orthorhombic Cu2 S3 Si1 (No. 36) | r2SCAN | formation enthalpy: -0.57 eV atom⁻¹
Sc2AgP2O (C2/m) | MACE-MPA-0 (machine-learned potential) | formation enthalpy: -1.55 eV atom⁻¹
Hg7Se6Te (R3m) | r2SCAN | formation enthalpy: -0.24 eV atom⁻¹
orthorhombic As1 Cd1 P1 Sn1 (No. 24) | rSCAN (remark: doubtful: it includes the strain energy of another functional's geometry) | formation enthalpy: -0.18 eV atom⁻¹
monoclinic Al3 Bi1 In3 P5 (No. 8) | PBEsol | formation enthalpy: -0.24 eV atom⁻¹
TiCuGeSi (P4/nmm) | MS-B86bl | formation enthalpy: -0.40 eV atom⁻¹
Ta4Te5Se3 (Cm) | HSE06+D3(BJ) | formation enthalpy: -0.58 eV atom⁻¹
monoclinic ordered Mg₀.₅Cd₀.₅SiSbAs (No. 5) | LDA | formation enthalpy: -0.05 eV atom⁻¹
tetragonal Ca1 Pt2 Y1 (No. 123) | r2SCAN | formation enthalpy: -1.16 eV atom⁻¹
tetragonal Ca8 Cd1 Pd3 (No. 89) | r2SCAN | formation enthalpy: -0.43 eV atom⁻¹
tetragonal In1 Mg5 Pd1 (No. 123) | r2SCAN | formation enthalpy: -0.30 eV atom⁻¹
rhombohedral La1 S2 Tl1 (No. 160) | HSE06 | formation enthalpy: -1.64 eV atom⁻¹